{"formula": "CdS", "sg": "P63mc", "case": "As on S's site at the I2 stacking fault on (0001), charge -1", "xc": "HSE06 on r2SCAN geometries", "remark": "not checked against measurements", "dopant segregation energy at the site closest to the fault plane, taken from the side of the polar fault with the lower dopant energy, negative values meaning segregation is favored [eV]": 0.019, "minimum segregation energy over sites near the planar fault, for the side of the polar fault on which the defect has the lower energy, negative if bound to the fault [eV]": -0.007}
{"formula": "gas-phase dissociative ionization e⁻ + Ta(NtBu)H3 → Ta(NtBu)H2 + H⁺ + 2 e⁻", "xc": "ωB97M-V//ωB97X-D3(BJ)", "remark": "not checked against measurements", "E_th (thermochemical, 0 K) [eV]": 16.87}
{"formula": "Ru(0001) with adsorbed SOCl2 and no other surface species or termination layer", "case": "coverage 0.99 per nm², reacted: split into SO (on Ru) and 2 × Cl (on Ru), 2 S-Cl bonds opened", "xc": "vdW-DF2", "shortest bond from adsorbate S to surface Ru [Å]": 2.40}
{"formula": "surface reaction CF3C(O)2CC(CF3)O_ads → CF3C(O)CC(CF3)O_ads + O_ads on single-crystal Rh(211)", "xc": "RPBE//rev-vdW-DF2", "intrinsic activation energy of the surface step, from the adsorbed reactant [eV]": 0.29}
{"formula": "zinc blende Ga0.75Sc0.25N doped with 2.08% In on the cation sites", "case": "stress-free, one quasi-random Ga35Sc12InN48 cell", "xc": "HSE06 on r2SCAN+rVV10 geometries", "remark": "not checked against measurements", "valence-band maximum relative to that of the wurtzite phase, aligned at the anions [eV]": -0.15, "shift of the conduction band minimum from its wurtzite-phase value, referenced to the anions [eV]": -0.17}
{"formula": "polar orthorhombic (Pca21) ZrO2 with Ge on 6.25% of the cation sites", "case": "(001) film at +1% biaxial strain, one quasi-random Zr30Ge2O64 cell", "xc": "r2SCAN+rVV10", "remark": "not checked against measurements", "mean strain-clamped static permittivity, electronic plus ionic": 28.1, "out-of-plane static relative permittivity of the film, strain-clamped": 31.7, "average ion-clamped dielectric constant ε_∞": 4.98, "clamped static relative permittivity along a (long axis)": 20.7, "ε_22^S (static)": 31.9, "static dielectric constant along the polar c axis at fixed strain": 31.7}
{"formula": "RuCp2 adsorbed on bare monoclinic ZrO2(-111)", "case": "coverage 0.75 per nm², intact", "xc": "HSE06-D3//r2SCAN+rVV10", "remark": "not checked against measurements", "adsorption energy, negative when adsorption is favourable [eV]": -1.04}
{"formula": "the gas-phase dissociation Hacnac⁺ → CH3NHC(CH2)CHC(O)CH3⁺ (rearranged) + H", "case": "parent molecule: 4-methylamino-3-penten-2-one", "xc": "ωB97M-V//ωB97X-D3(BJ)", "remark": "not checked against measurements", "0 K dissociation energy [eV]": 3.13}
{"formula": "SnO2 (space group P42/mnm) with 2.08% of the Sn atoms replaced by W (5.7×10²⁰ cm⁻³)", "case": "periodic array of neutral dopants, at the undoped r2SCAN lattice, no spin-orbit coupling", "xc": "TASK on r2SCAN geometries", "remark": "not checked against measurements; dopant states pin the Fermi level, so the carrier count is an estimate", "zone-folding-corrected conduction-band group velocity relative to the undoped band's, at the Fermi level that one electron per dopant would give": 0.97, "spectral weight of the unfolded conduction band at the level corresponding to one electron per dopant [%]": 92, "W-derived fraction of the conduction band (CB) at the nominal Fermi level for one electron per impurity [%]": 2.4, "contribution of the replaced host atom to the conduction band before doping, at the Fermi level for one electron per dopant [%]": 1.2}
{"formula": "Si-N bond breaking by acid hydrolysis (H3O⁺ in water, Si3N4 cluster model Si(OH)3-N(SiH3)2)", "case": "3 further explicit waters, etchant at 1 mol/L, associative path", "xc": "DLPNO-CCSD(T)/CBS//B3LYP-D4 plus ωB97M-V/SMD solvation", "remark": "this method missed its lab check", "complexation free energy at 25 °C (reactant complex minus separated reactants) [kJ/mol]": 32.9, "Gibbs energy of activation Δ‡G for TS1 measured from the isolated reactants (formation of the Si-O bond, 25 °C) [kJ/mol]": 71.6, "ΔG of the adduct intermediate with respect to the separate reactants at 25 °C [kJ/mol]": 55.2, "Gibbs free energy of TS2 (Si–N bond cleavage with H transfer) relative to the separated reactants at 25 °C [kJ/mol]": 63.2, "free energy of the product complex with respect to the isolated reactants at 25 °C [kJ/mol]": 4.4}
{"formula": "H at an interstitial site in amorphous In-Ga-Zn oxide (In:Ga:Zn = 10:1:1 at. ratio)", "case": "mean over sites", "xc": "HSE06 + transition-state theory with r2SCAN prefactors", "remark": "a learned potential made the glass; not checked against measurements", "log10(k/s⁻¹) for the lowest-barrier proton transfer between O atoms at 100 °C, q = +1": 4.8, "log10(k/s⁻¹) for the lowest-barrier proton transfer between O atoms at 250 °C, q = +1": 7.2, "log10(k/s⁻¹) for the lowest-barrier proton transfer between O atoms at 400 °C, q = +1": 8.5}
{"formula": "Si(110) covered by a monolayer of hydrogen (one atom bound to each uppermost Si)", "case": "reaction Si-H* + SiMe3(NMe2) → Si-SiMe3* + HNMe2 (SiMe3(NMe2) = (dimethylamino)trimethylsilane), 1.25 nm² cell", "xc": "ωB97M-V//r2SCAN+rVV10 with a CCSD(T) cluster correction", "remark": "not checked against measurements", "ΔE_r for forming the adsorbed products from the non-interacting reactants [eV]": -0.03, "reaction energy including product desorption, relative to the separated reactants [eV]": 0.33, "desorption energy E_des of the gas-phase product [eV]": 0.37}
{"formula": "unsupported (010) nanosheet comprising 6 cationic layers of m-Hf0.5Zr0.5O2 (P21/c)", "case": "Hf and Zr in alternate planes, 2×1 cell, bare", "xc": "LDA on r2SCAN+rVV10 geometries", "remark": "not checked against measurements", "E_surf (mean of both faces) [J/m²]": 1.65, "E_rel (reference: bulk monoclinic P21/c) [meV per cation]": 455.4, "magnitude of the vacuum potential step across the slab [eV]": 0.02}
{"formula": "gas-phase dissociative electron attachment e⁻ + SnMe2I2 → SnMe2I + I⁻", "xc": "PBE0-D3(BJ)//ωB97X-D3(BJ)", "remark": "not checked against measurements", "E_th (thermochemical, 0 K) [eV]": -0.15}
{"formula": "O2_i molecule in a-In-Ga-Zn-O at an In:Ga:Zn atomic ratio of 5:1:3", "case": "charge -1, as a superoxide ion, with O bonded to Zn at 2.13 Å, and O bonded to Zn at 2.02 Å", "xc": "r2SCAN meta-GGA", "remark": "a learned potential made the glass; in a larger cell the conduction band may take its electrons", "O–O bond distance [Å]": 1.332, "largest harmonic vibrational wavenumber with only the defect atoms free to move [cm⁻¹]": 1143, "average Bader charge of those O atoms [e]": -0.42}
{"formula": "non-crystalline TiO2 with 4.1 surface OH groups per square nanometer", "case": "reaction Ru(tmm)(CO)3 → Ru(tmm)(CO)2* + CO (Ru(tmm)(CO)3 = tricarbonyl(trimethylenemethane)ruthenium) at a full inhibitor layer of acetylacetone (enol) (bound by Hacac + OH* → C5H7O2* + H2O; 2.0 per nm²), 1.46 nm² cell, gas at 10 Pa", "xc": "transition-state theory on HSE06-D3(BJ)//r2SCAN+rVV10", "remark": "not checked against measurements; an unconfirmed saddle; one patch of a glass that a learned potential made; with estimated vibrations", "log10 of the net rate per site in s⁻¹ at 150 °C, ignoring competing reactions": -15.6, "log10 of the net rate per site in s⁻¹ at 250 °C, ignoring competing reactions": -12.8, "log10 of the net rate per site in s⁻¹ at 350 °C, ignoring competing reactions": -10.8}
{"formula": "NO adsorbed on the Mo (321) facet", "xc": "r2SCAN+rVV10//rev-vdW-DF2", "remark": "the same calculation in rev-vdW-DF2 missed its lab check on binding energies; some starts fell apart, so it may be short-lived", "ΔG_ads (harmonic approximation, 200 °C, 10 Pa) [eV]": -2.51, "ΔG_ads (harmonic approximation, 300 °C, 10 Pa) [eV]": -2.26, "ΔG_ads (harmonic approximation, 400 °C, 10 Pa) [eV]": -2.00}
{"formula": "amorphous Al2O3 on amorphous Si3N4", "case": "O atom (bonded to 3 Al at 1.77 to 1.89 Å; 4.1 Å into the amorphous Al2O3 from the interface) in a stack", "xc": "HSE06 hybrid DFT", "remark": "one small model of the interface", "net charge on O from ground-state IAO population analysis [e]": -0.89}
{"formula": "gaseous V(OMe)4", "case": "name: tetramethoxovanadium", "xc": "ωB97M-V without VV10//ωB97X-D3(BJ)", "total dipole moment [D]": 0.04}
{"formula": "2,2,6,6-tetramethyl-3,5-heptanedione (enol) adsorbed on hydroxylated α-Al2O3(0001), with 15.3 bridging OH per nm²", "case": "coverage 0.73 per nm², intact", "xc": "HSE06-D3//r2SCAN+rVV10", "remark": "not checked against measurements", "adsorption energy, negative when adsorption is favourable [eV]": -1.07}
{"formula": "atomic Cl adsorbed on Si-terminated CoSi2(111) precovered with 2.0 Co(Cp) per nm²", "case": "1.49 nm² cell", "xc": "rev-vdW-DF2", "net QTAIM charge on the adsorbate [e]": -0.74, "work function shift upon adsorption [eV]": 0.21, "largest harmonic frequency of the adsorbed species [cm⁻¹]": 231}
{"formula": "aqueous conversion of [Ni(C2H7NO)(H2O)4]²⁺ (octahedral, triplet, ligand bound by 1 alcohol OH and 1 amine N, protonated at coordinated alcohol O) to [Ni(C2H7NO)(H2O)5]²⁺ (octahedral, triplet, ligand bound by 1 amine N, protonated at alcohol O)", "case": "balanced by liquid water; ligand, in any protonation state: ethanolamine", "xc": "ωB97M-V/SMD//B3LYP-D4 with no outer waters", "remark": "not checked against measurements", "Gibbs energy change under standard-state conditions at 25 °C [kJ/mol]": 19.6}
{"formula": "SiFBr + I channel of gas-phase SiFBrI dissociation", "xc": "B2GP-PLYP-D3(BJ)//ωB97X-D3(BJ)", "remark": "not checked against measurements", "bond dissociation energy (BDE) at 0 K [eV]": 1.37}
{"formula": "clean (10-10) surface of GaN strained in-plane by +3.0%", "case": "reaction NH3(g) → NH2* + H* (dissociative adsorption; NH2 goes to the Ga atom and H to the N atom) at two bonded surface atoms (bare Ga and bare N), 1.40 nm² cell", "xc": "ωB97M-V//r2SCAN+rVV10", "remark": "r2SCAN+rVV10 missed its lab check on barriers", "activation energy with respect to the adsorbed reactant [eV]": 0.85, "TS energy vs. separated reactants [eV]": -0.67, "energy barrier of the reverse step [eV]": 1.31}
{"formula": "the aqueous oxidation of the Si-Ge bond of Si(OSiH3)2(GeH3)-GeH3 (a cluster model of SiGe under its native oxide) by H2O2", "case": "3 further explicit waters, etchant at 1 mol/L, multistep oxidation", "xc": "ωB97M-V/SMD//B3LYP-D4", "remark": "this method missed its lab check; ωB97M-V's barriers for Ge and SiGe are far above those from measured etch rates", "gas-phase ΔE_el part of the activation Gibbs energy at 25 °C [kJ/mol]": -3.9, "solvation contribution to the Gibbs free energy of activation (implicit solvent, 25 °C) [kJ/mol]": 36.6, "ΔZPVE term in ΔG‡ (25 °C) [kJ/mol]": 5.6, "thermal correction to ΔH‡ at 25 °C (ZPE not included) [kJ/mol]": -6.0, "−TΔS contribution to ΔG‡ at 25 °C [kJ/mol]": 70.5}
{"formula": "In-Zn-O in the amorphous phase (In:Zn at. ratio 2:1)", "case": "O atom (bonded to 3 In and 1 Zn; 3.87 Å from the defect) at interstitial H (charge +1; as a hydroxyl; nearest metals In at 2.6 Å, In at 2.6 Å, Zn at 2.7 Å, Zn at 2.8 Å and Zn at 3.0 Å)", "xc": "r2SCAN meta-GGA", "remark": "not checked against measurements; a learned potential made the glass; includes a lasting rearrangement of the glass; without the cell's charged background, about 0.2 eV higher per unit of positive charge; with the core hole its sign may differ", "ΔE_B(O 1s, initial state) with respect to the pristine-film O average [eV]": 0.04, "change in the atom's initial-state O 1s binding energy on introducing the defect [eV]": -0.02}
{"formula": "HfI4 adsorbed on the clean α-MoO3(010) surface", "case": "coverage 0.77 per nm², reacted: its Hf on 2 O, 1 of its I on 1 O, rearranged, and in the adsorbate 1 I-I bond formed", "xc": "rev-vdW-DF2//r2SCAN+rVV10", "remark": "not checked against measurements; electrons probably enter the slab's conduction band, so it's sensitive to the cell and method; other products may be lower", "reactive adsorption energy relative to the gas-phase molecule (negative = exothermic) [eV]": -0.80}
{"formula": "B-doped layered hexagonal AlN (8.33% of cation sites, layers held flat)", "case": "clamped to the wurtzite phase's (0001) plane at -2% biaxial strain, one quasi-random Al44B4N48 cell", "xc": "r2SCAN+rVV10", "Al effective coordination number": 3.3, "mean interatomic distance from Al to its bonded neighbors [Å]": 1.785, "B effective coordination number": 3.0, "mean interatomic distance from B to its bonded neighbors [Å]": 1.459, "N effective coordination number": 3.0, "mean interatomic distance from N to its bonded neighbors [Å]": 1.720}
{"formula": "H interstitial in an amorphous In-Ga mixed oxide (In:Ga = 1:2 by moles of metal)", "case": "180-atom sample no. 8", "xc": "HSE06 (relaxed in HSE06) + transition-state theory with r2SCAN prefactors", "remark": "a learned potential made the glass; the activation energy is too high, to judge by measurements", "diffusion activation energy of the defect (charge state +1, 100–400 °C) [eV]": 1.69, "log₁₀(D₀ / cm² s⁻¹) for charge state +1, 100–400 °C": -0.8}
{"formula": "isolated neutral Si–Y atom pair", "case": "lowest electronic state found, head-on collision, by centre-of-mass energy", "xc": "scalar-relativistic Hartree-Fock", "remark": "not checked against measurements", "classical turning point at 1 eV [Å]": 2.063, "classical turning point at 3 eV [Å]": 1.911, "classical turning point at 10 eV [Å]": 1.612, "classical turning point at 30 eV [Å]": 1.336, "classical turning point at 100 eV [Å]": 1.041, "classical turning point at 300 eV [Å]": 0.756}
{"formula": "bare, distorted (100) surface of cubic TaN", "case": "surface Ta atom (bonded to H and 4 N, and to Si of the adsorbate; 0.5 Å below the adsorbate-free surface's top heavy atom; one of 2 alike) beside reacted trisilylamine (split into SiH2 (on N and Ta), 3 × H (on Ta) and H4NSi2 (on N and Ta)), coverage 0.65 per nm²", "xc": "r2SCAN+rVV10", "remark": "the thin slab distorts; the surface is metastable, as it has a lower form; other products may be lower", "Ta–H bond length [Å]": 1.80, "minimum Ta–N bond length [Å]": 2.18, "d_max(Ta–N) [Å]": 2.37, "surface–adsorbate Ta–Si bond length [Å]": 2.61}
{"formula": "S at the Σ13 (320)[001] symmetric tilt grain boundary in fcc Cu", "case": "one solute atom per 0.69 nm²", "xc": "DFT (PBEsol)", "remark": "only its sign in r2SCAN was checked against measurements", "Rice-Wang change in work of separation per solute atom, solute left in its as-cleaved position (negative if embrittling) [eV]": -1.40}